Calculated properties

GaN(0001), with three F for every four top Ga atoms, after adsorbing 3.8 HF per nm², 1.05 nm² cell
functional: HSE06//r2SCAN+rVV10
remark: a rebuilt layer, which a real surface needn't reach; the polar slab has an unscreened field
vacuum level shift relative to the unmodified surface, referenced to the electrostatic potential deep in the slab: -0.72 eV